First-principles data

InP1−xSbx (x = 0.3125)/CdSe (substrate: GaSb(110)) by HSE06 + spin-orbit coupling → calculated energy gap of InP0.6875Sb0.3125 0.545 eV